First-principles data

monoclinic zirconium oxide (P21/c, monoclinic), As(Zr), charge 0, spin 1/2, about C1 symmetry | r²SCAN on HSE06 geometries (remark: this charge is never the stable one) | summed spin population Σρ(As) 0.34 electrons | summed spin population Σρ(O) 0.64 electrons | summed spin population Σρ(Zr) 0.02 electrons